Relaxed structures from a DFT study of interstitial Ge at the 90° Shockley partial in Ge (Fd-3m)

They can include metastable forms and reference structures, such as a clean host or a free molecule. Learned potentials proposed many of the starting structures, and made any amorphous part.

The defect in the dipole's cell (Ge577), relaxed in r2SCAN:
577
Lattice="19.6666 -19.7399 -0.006 21.9507 19.7399 -0.0039 0 0 16.0607" pbc="T T T"
Ge 17.19 -13.557 0.041
Ge 24.108 -13.56 0.042
Ge 19.5 -12.738 0.036
Ge 26.373 -12.692 0.035
Ge 12.453 -10.283 0.028
Ge 19.459 -10.277 -0.004
Ge 14.793 -9.448 -0.004
Ge 10.13 -6.039 0.048
Ge 32.074 6.037 0.029
Ge 34.41 6.951 0.035
Ge 27.416 9.456 -0.004
Ge 22.747 10.284 -0.005
Ge 29.755 10.291 0.027
Ge 15.835 12.711 0.028
Ge 22.714 12.746 0.034
Ge 18.108 13.566 0.037
Ge 25.026 13.568 0.044
Ge 21.944 -16.855 0.094
Ge 17.301 -16.019 0.083
Ge 7.8 -6.945 0.051
Ge 10.119 -3.516 0.071
Ge 33.15 -2.992 0.081
Ge 5.279 -2.867 0.11
Ge 36.946 2.882 0.084
Ge 9.043 3.033 0.118
Ge 32.068 3.505 0.058
Ge 4.545 3.728 0.1
Ge 18.013 16.016 0.089
Ge 24.925 16.029 0.086
Ge 20.281 16.866 0.09
Ge 39.642 -0.412 0.168
Ge 2.595 0.424 0.191
Ge 37.284 0.42 0.213
Ge 4.948 -0.407 0.264
Ge 32.668 -0.61 0.453
Ge 9.492 0.656 0.547
Ge 30.286 -0.642 1.528
Ge 11.862 0.674 1.496
Ge 16.433 -0.412 1.777
Ge 18.789 0.417 1.848
Ge 29.776 -10.226 1.948
Ge 27.52 -6.191 1.937
Ge 27.57 -3.753 1.91
Ge 20.749 -3.706 1.922
Ge 13.723 -3.627 1.903
Ge 29.88 -3.03 1.896
Ge 16.123 -2.861 1.902
Ge 23.075 -2.866 1.923
Ge 23.296 -0.409 1.896
Ge 25.613 0.437 1.892
Ge 19.092 2.868 1.902
Ge 26.044 2.875 1.924
Ge 12.308 3.054 1.869
Ge 28.456 3.641 1.919
Ge 21.425 3.711 1.917
Ge 14.619 3.761 1.885
Ge 14.679 6.2 1.926
Ge 16.979 7.005 1.947
Ge 10.123 7.102 1.945
Ge 20.668 -13.561 2.049
Ge 15.997 -12.746 2.042
Ge 22.96 -12.731 2.043
Ge 15.968 -10.273 2.008
Ge 22.916 -10.277 2.001
Ge 18.296 -9.456 1.998
Ge 11.287 -9.423 2.037
Ge 25.206 -9.436 1.992
Ge 32.088 -7.1 1.951
Ge 18.323 -6.991 1.961
Ge 25.219 -6.993 1.956
Ge 11.301 -6.912 2.043
Ge 20.649 -6.167 1.957
Ge 34.351 -6.23 2.031
Ge 13.659 -6.113 1.961
Ge 28.538 6.124 1.966
Ge 21.543 6.172 1.951
Ge 30.904 6.915 2.028
Ge 23.875 6.998 1.961
Ge 30.919 9.427 2.034
Ge 16.999 9.45 1.985
Ge 23.909 9.463 1.998
Ge 12.435 10.23 1.955
Ge 19.293 10.285 1.997
Ge 26.24 10.279 2.008
Ge 19.256 12.74 2.038
Ge 26.216 12.753 2.045
Ge 21.549 13.571 2.047
Ge 18.493 -16.846 2.096
Ge 20.782 -16.017 2.093
Ge 13.671 -13.588 2.052
Ge 6.589 -6.144 2.064
Ge 34.284 -3.794 2.081
Ge 6.511 -3.669 2.103
Ge 36.516 -2.884 2.089
Ge 8.828 -2.766 2.117
Ge 33.38 2.774 2.094
Ge 5.695 2.897 2.117
Ge 35.703 3.676 2.077
Ge 7.915 3.828 2.114
Ge 7.854 6.258 2.054
Ge 21.444 16.028 2.09
Ge 23.735 16.858 2.101
Ge 1.483 -0.418 2.19
Ge 36.145 -0.432 2.233
Ge 40.752 0.429 2.171
Ge 6.064 0.447 2.291
Ge 33.748 0.323 2.411
Ge 8.439 -0.322 2.482
Ge 12.921 -0.308 3.581
Ge 29.256 0.322 3.628
Ge 26.85 -0.413 3.799
Ge 15.316 0.43 3.758
Ge 28.628 -7.025 3.946
Ge 30.943 -6.32 3.942
Ge 30.944 -3.919 3.915
Ge 17.267 -3.699 3.919
Ge 24.206 -3.69 3.926
Ge 19.622 -2.874 3.925
Ge 26.522 -2.861 3.907
Ge 12.554 -2.758 3.901
Ge 19.882 -0.417 3.878
Ge 22.218 0.434 3.903
Ge 29.639 2.773 3.911
Ge 15.665 2.876 3.885
Ge 22.549 2.885 3.927
Ge 17.983 3.701 3.911
Ge 24.91 3.715 3.937
Ge 11.26 3.936 3.903
Ge 18.091 6.16 3.95
Ge 11.264 6.337 3.941
Ge 13.58 7.037 3.942
Ge 19.501 -12.735 4.049
Ge 26.377 -12.686 4.049
Ge 12.454 -10.282 4.044
Ge 19.463 -10.274 4.01
Ge 26.341 -10.253 4.003
Ge 14.792 -9.448 4.011
Ge 21.773 -9.446 4.003
Ge 28.631 -9.442 3.958
Ge 14.818 -6.964 3.973
Ge 21.799 -6.986 3.966
Ge 17.17 -6.165 3.963
Ge 24.109 -6.148 3.959
Ge 32.077 6.049 4.049
Ge 25.025 6.179 3.97
Ge 20.403 6.996 3.962
Ge 27.381 6.976 3.978
Ge 13.582 9.454 3.963
Ge 20.436 9.455 3.999
Ge 27.414 9.459 4.014
Ge 15.869 10.275 3.996
Ge 22.748 10.283 4.01
Ge 29.754 10.291 4.041
Ge 15.834 12.711 4.039
Ge 22.717 12.744 4.047
Ge 18.104 13.572 4.048
Ge 21.951 -16.853 4.106
Ge 17.297 -16.018 4.091
Ge 17.19 -13.557 4.054
Ge 24.112 -13.556 4.056
Ge 7.8 -6.945 4.066
Ge 10.13 -6.039 4.062
Ge 10.118 -3.517 4.086
Ge 33.164 -3.01 4.113
Ge 5.282 -2.867 4.122
Ge 36.939 2.879 4.097
Ge 9.042 3.032 4.134
Ge 32.087 3.525 4.066
Ge 4.55 3.732 4.113
Ge 34.411 6.953 4.052
Ge 25.028 13.567 4.057
Ge 18.004 16.025 4.093
Ge 24.928 16.027 4.098
Ge 20.276 16.867 4.101
Ge 39.631 -0.411 4.178
Ge 2.613 0.428 4.193
Ge 37.268 0.417 4.218
Ge 4.958 -0.406 4.271
Ge 32.712 -0.63 4.521
Ge 9.488 0.654 4.564
Ge 11.859 0.672 5.513
Ge 30.352 -0.648 5.553
Ge 16.422 -0.411 5.796
Ge 25.757 0.423 5.839
Ge 27.529 -6.178 5.949
Ge 20.766 -3.698 5.932
Ge 27.587 -3.739 5.918
Ge 13.72 -3.627 5.919
Ge 29.902 -3.031 5.901
Ge 16.12 -2.861 5.918
Ge 23.098 -2.855 5.929
Ge 23.389 -0.403 5.876
Ge 18.773 0.42 5.871
Ge 19.088 2.871 5.919
Ge 26.072 2.874 5.931
Ge 12.307 3.052 5.886
Ge 28.479 3.639 5.931
Ge 21.421 3.714 5.936
Ge 14.618 3.76 5.902
Ge 14.679 6.199 5.945
Ge 15.973 -10.267 6.023
Ge 22.921 -10.271 6.015
Ge 29.778 -10.22 5.963
Ge 18.302 -9.451 6.012
Ge 25.211 -9.429 6.006
Ge 32.088 -7.083 5.959
Ge 18.331 -6.986 5.974
Ge 25.229 -6.984 5.97
Ge 20.66 -6.16 5.969
Ge 13.658 -6.112 5.975
Ge 28.548 6.124 5.979
Ge 21.541 6.175 5.969
Ge 30.908 6.923 6.046
Ge 16.979 7.003 5.962
Ge 23.872 7.001 5.981
Ge 10.124 7.106 5.96
Ge 17.001 9.448 5.997
Ge 30.92 9.434 6.05
Ge 23.908 9.466 6.015
Ge 12.434 10.242 5.967
Ge 19.294 10.285 6.009
Ge 26.238 10.284 6.025
Ge 19.258 12.739 6.045
Ge 18.499 -16.842 6.102
Ge 20.786 -16.011 6.103
Ge 13.678 -13.58 6.068
Ge 20.674 -13.556 6.061
Ge 16.003 -12.74 6.056
Ge 22.965 -12.726 6.056
Ge 11.289 -9.419 6.052
Ge 11.3 -6.91 6.058
Ge 34.361 -6.239 6.05
Ge 6.588 -6.14 6.077
Ge 34.302 -3.807 6.104
Ge 6.51 -3.666 6.117
Ge 36.529 -2.882 6.107
Ge 8.827 -2.765 6.133
Ge 33.392 2.784 6.106
Ge 5.695 2.898 6.132
Ge 35.713 3.685 6.093
Ge 7.915 3.829 6.129
Ge 7.854 6.26 6.068
Ge 26.215 12.756 6.061
Ge 21.552 13.57 6.058
Ge 21.448 16.025 6.097
Ge 23.739 16.857 6.11
Ge 1.506 -0.416 6.185
Ge 40.791 0.437 6.153
Ge 36.18 -0.428 6.26
Ge 6.058 0.447 6.308
Ge 33.792 0.339 6.45
Ge 8.434 -0.322 6.5
Ge 12.916 -0.308 7.598
Ge 29.311 0.317 7.671
Ge 26.895 -0.414 7.819
Ge 15.309 0.43 7.776
Ge 30.957 -3.908 7.932
Ge 17.273 -3.695 7.93
Ge 24.215 -3.684 7.937
Ge 19.632 -2.87 7.933
Ge 26.535 -2.857 7.919
Ge 12.552 -2.758 7.917
Ge 19.911 -0.416 7.872
Ge 22.264 0.429 7.883
Ge 29.659 2.775 7.928
Ge 15.664 2.875 7.902
Ge 22.56 2.883 7.935
Ge 17.98 3.704 7.928
Ge 24.923 3.706 7.944
Ge 11.259 3.937 7.918
Ge 19.47 -10.266 8.024
Ge 26.343 -10.25 8.017
Ge 14.797 -9.442 8.025
Ge 21.78 -9.44 8.017
Ge 28.633 -9.436 7.973
Ge 14.822 -6.959 7.987
Ge 21.806 -6.981 7.98
Ge 28.633 -7.016 7.96
Ge 30.949 -6.311 7.957
Ge 17.175 -6.161 7.975
Ge 24.116 -6.142 7.973
Ge 18.089 6.163 7.967
Ge 25.032 6.173 7.982
Ge 11.264 6.339 7.956
Ge 13.578 7.045 7.957
Ge 20.401 6.998 7.978
Ge 27.387 6.975 7.99
Ge 13.579 9.465 7.978
Ge 20.436 9.458 8.013
Ge 27.415 9.461 8.027
Ge 15.873 10.267 8.011
Ge 22.747 10.286 8.027
Ge 21.947 -16.852 8.121
Ge 17.316 -16.005 8.103
Ge 24.112 -13.554 8.071
Ge 17.203 -13.545 8.067
Ge 19.512 -12.727 8.062
Ge 26.377 -12.684 8.064
Ge 12.458 -10.274 8.058
Ge 7.797 -6.937 8.079
Ge 10.129 -6.037 8.077
Ge 10.117 -3.515 8.102
Ge 33.184 -3.006 8.128
Ge 5.28 -2.866 8.138
Ge 36.966 2.895 8.106
Ge 9.041 3.034 8.149
Ge 32.105 3.539 8.078
Ge 4.548 3.733 8.128
Ge 32.086 6.062 8.066
Ge 34.419 6.964 8.067
Ge 29.752 10.302 8.052
Ge 15.844 12.698 8.052
Ge 22.715 12.747 8.063
Ge 18.114 13.563 8.059
Ge 25.026 13.569 8.073
Ge 18.021 16.013 8.101
Ge 24.925 16.03 8.114
Ge 20.29 16.864 8.11
Ge 39.708 -0.408 8.159
Ge 2.597 0.426 8.213
Ge 37.393 0.444 8.173
Ge 4.948 -0.406 8.29
Ge 32.768 -0.621 8.549
Ge 9.484 0.656 8.581
Ge 11.855 0.673 9.53
Ge 30.394 -0.635 9.627
Ge 16.434 -0.41 9.803
Ge 25.747 0.417 9.841
Ge 20.767 -3.697 9.944
Ge 27.585 -3.735 9.936
Ge 13.724 -3.624 9.932
Ge 29.899 -3.014 9.91
Ge 16.125 -2.859 9.93
Ge 23.098 -2.858 9.94
Ge 23.382 -0.407 9.883
Ge 18.791 0.419 9.87
Ge 19.093 2.871 9.93
Ge 26.079 2.866 9.943
Ge 12.306 3.053 9.901
Ge 28.485 3.639 9.943
Ge 21.426 3.712 9.944
Ge 14.617 3.761 9.917
Ge 15.982 -10.256 10.037
Ge 22.922 -10.271 10.03
Ge 29.778 -10.218 9.977
Ge 18.308 -9.444 10.026
Ge 25.212 -9.428 10.021
Ge 32.087 -7.071 9.98
Ge 18.333 -6.981 9.987
Ge 25.229 -6.983 9.986
Ge 20.661 -6.158 9.981
Ge 27.531 -6.175 9.965
Ge 13.661 -6.108 9.99
Ge 28.555 6.129 9.991
Ge 14.678 6.2 9.958
Ge 21.543 6.173 9.981
Ge 16.978 7.004 9.98
Ge 23.874 6.998 9.992
Ge 10.123 7.107 9.975
Ge 17.001 9.449 10.017
Ge 23.909 9.463 10.029
Ge 12.432 10.251 9.984
Ge 19.295 10.284 10.026
Ge 26.239 10.282 10.039
Ge 18.498 -16.842 10.121
Ge 20.786 -16.013 10.12
Ge 13.699 -13.555 10.081
Ge 20.673 -13.556 10.078
Ge 16.019 -12.725 10.069
Ge 22.964 -12.726 10.072
Ge 11.292 -9.412 10.067
Ge 11.303 -6.905 10.072
Ge 34.371 -6.25 10.06
Ge 6.587 -6.143 10.095
Ge 34.317 -3.824 10.112
Ge 6.508 -3.668 10.134
Ge 36.547 -2.896 10.107
Ge 8.825 -2.765 10.149
Ge 33.438 2.814 10.104
Ge 5.692 2.899 10.148
Ge 35.745 3.716 10.104
Ge 7.913 3.83 10.145
Ge 7.854 6.261 10.083
Ge 30.909 6.951 10.052
Ge 30.918 9.452 10.059
Ge 19.26 12.737 10.063
Ge 26.214 12.755 10.076
Ge 21.551 13.573 10.076
Ge 21.449 16.03 10.116
Ge 23.739 16.86 10.129
Ge 1.492 -0.415 10.217
Ge 36.351 -0.427 10.179
Ge 40.769 0.434 10.19
Ge 6.053 0.447 10.325
Ge 34.066 0.408 10.299
Ge 8.43 -0.323 10.516
Ge 12.922 -0.308 11.611
Ge 29.196 0.292 11.68
Ge 15.318 0.43 11.786
Ge 30.945 -3.865 11.946
Ge 17.276 -3.692 11.944
Ge 19.633 -2.87 11.946
Ge 26.517 -2.887 11.945
Ge 12.555 -2.758 11.932
Ge 19.906 -0.415 11.884
Ge 26.805 -0.438 11.858
Ge 22.253 0.43 11.889
Ge 15.666 2.875 11.915
Ge 22.558 2.883 11.947
Ge 17.984 3.701 11.941
Ge 11.258 3.937 11.933
Ge 19.465 -10.271 12.04
Ge 26.343 -10.248 12.033
Ge 14.807 -9.43 12.04
Ge 21.774 -9.447 12.032
Ge 28.634 -9.431 11.987
Ge 14.828 -6.95 12.002
Ge 21.795 -6.988 11.994
Ge 28.632 -7.01 11.979
Ge 30.947 -6.28 11.977
Ge 17.179 -6.156 11.99
Ge 24.104 -6.156 11.989
Ge 24.198 -3.698 11.955
Ge 29.673 2.776 11.957
Ge 24.921 3.704 11.95
Ge 18.091 6.16 11.982
Ge 25.032 6.172 11.994
Ge 11.264 6.339 11.97
Ge 13.578 7.042 11.97
Ge 20.403 6.996 11.993
Ge 27.387 6.973 12.001
Ge 13.58 9.461 11.989
Ge 20.436 9.456 12.03
Ge 27.415 9.458 12.043
Ge 15.871 10.271 12.031
Ge 22.747 10.284 12.041
Ge 21.945 -16.852 12.139
Ge 17.311 -16.012 12.122
Ge 24.111 -13.554 12.087
Ge 17.197 -13.55 12.084
Ge 19.507 -12.732 12.079
Ge 26.378 -12.683 12.079
Ge 12.47 -10.255 12.074
Ge 7.799 -6.942 12.098
Ge 10.13 -6.038 12.093
Ge 10.118 -3.515 12.117
Ge 33.192 -3.012 12.12
Ge 36.956 2.896 12.129
Ge 32.129 3.585 12.079
Ge 4.547 3.732 12.145
Ge 32.112 6.105 12.052
Ge 34.439 6.993 12.078
Ge 29.754 10.294 12.074
Ge 15.839 12.705 12.076
Ge 22.715 12.746 12.079
Ge 18.112 13.562 12.076
Ge 25.026 13.568 12.09
Ge 18.022 16.011 12.114
Ge 24.924 16.03 12.132
Ge 20.288 16.867 12.132
Ge 5.279 -2.867 12.156
Ge 39.668 -0.408 12.21
Ge 2.597 0.427 12.235
Ge 37.328 0.435 12.229
Ge 9.041 3.033 12.164
Ge 33.097 -0.586 12.27
Ge 4.947 -0.406 12.309
Ge 9.486 0.654 12.595
Ge 31.478 0.8 13.334
Ge 11.859 0.672 13.544
Ge 16.435 -0.411 13.819
Ge 13.724 -3.625 13.948
Ge 16.125 -2.86 13.946
Ge 29.824 -0.78 13.888
Ge 23.346 -0.406 13.9
Ge 18.792 0.417 13.887
Ge 25.692 0.425 13.882
Ge 19.093 2.869 13.945
Ge 12.307 3.053 13.915
Ge 14.619 3.759 13.931
Ge 22.906 -10.289 14.046
Ge 29.777 -10.219 13.992
Ge 25.193 -9.456 14.038
Ge 18.307 -9.445 14.043
Ge 32.085 -7.078 13.988
Ge 18.331 -6.982 14.003
Ge 25.192 -7.021 14.004
Ge 20.658 -6.161 13.998
Ge 27.484 -6.233 13.987
Ge 13.66 -6.11 14.006
Ge 27.52 -3.811 13.968
Ge 20.759 -3.7 13.961
Ge 29.834 -3.169 13.977
Ge 23.089 -2.861 13.959
Ge 26.059 2.87 13.959
Ge 28.467 3.635 13.959
Ge 21.427 3.709 13.958
Ge 28.553 6.122 14.001
Ge 14.679 6.199 13.972
Ge 21.543 6.172 13.996
Ge 16.98 7.002 13.995
Ge 23.875 6.997 14.005
Ge 10.123 7.107 13.989
Ge 17.001 9.448 14.033
Ge 23.909 9.463 14.043
Ge 12.433 10.246 13.993
Ge 19.293 10.286 14.042
Ge 18.49 -16.847 14.142
Ge 20.778 -16.019 14.139
Ge 13.693 -13.554 14.095
Ge 20.664 -13.565 14.095
Ge 16.015 -12.726 14.087
Ge 22.955 -12.739 14.088
Ge 15.98 -10.256 14.053
Ge 11.289 -9.417 14.084
Ge 11.302 -6.908 14.089
Ge 34.356 -6.23 14.08
Ge 6.588 -6.143 14.111
Ge 34.301 -3.794 14.134
Ge 36.546 -2.916 14.131
Ge 33.412 2.817 14.145
Ge 35.74 3.717 14.127
Ge 7.853 6.261 14.099
Ge 30.918 6.922 14.065
Ge 30.921 9.431 14.081
Ge 26.239 10.281 14.055
Ge 19.257 12.741 14.083
Ge 26.214 12.754 14.092
Ge 21.55 13.571 14.093
Ge 21.445 16.028 14.136
Ge 23.736 16.859 14.147
Ge 6.509 -3.668 14.15
Ge 8.827 -2.765 14.164
Ge 1.488 -0.416 14.237
Ge 40.761 0.431 14.22
Ge 5.693 2.898 14.163
Ge 7.913 3.829 14.16
Ge 36.254 -0.466 14.255
Ge 6.055 0.447 14.341
Ge 8.433 -0.322 14.531
Ge 33.911 0.363 14.508
Ge 12.925 -0.308 15.626
Ge 28.936 0.328 15.843
Ge 15.32 0.429 15.802
Ge 12.556 -2.758 15.947
Ge 19.899 -0.418 15.905
Ge 26.637 -0.436 15.945
Ge 22.243 0.429 15.92
Ge 15.667 2.875 15.93
Ge 11.26 3.938 15.947
Ge 26.336 -10.26 16.05
Ge 21.768 -9.453 16.05
Ge 28.626 -9.45 16.005
Ge 14.819 -6.963 16.018
Ge 21.786 -6.995 16.014
Ge 28.619 -7.035 15.994
Ge 30.941 -6.346 15.998
Ge 17.172 -6.164 16.006
Ge 24.091 -6.164 16.008
Ge 30.946 -3.951 15.999
Ge 17.27 -3.698 15.961
Ge 24.175 -3.709 15.978
Ge 19.628 -2.874 15.966
Ge 26.482 -2.893 15.968
Ge 29.597 2.748 15.963
Ge 22.553 2.882 15.966
Ge 17.985 3.7 15.956
Ge 24.913 3.708 15.973
Ge 18.092 6.159 15.997
Ge 25.031 6.174 16.009
Ge 11.264 6.34 15.985
Ge 13.579 7.043 15.983
Ge 20.403 6.996 16.008
Ge 27.388 6.971 16.016
Ge 13.579 9.462 16.003
Ge 20.436 9.457 16.045
Ge 15.869 10.275 16.043
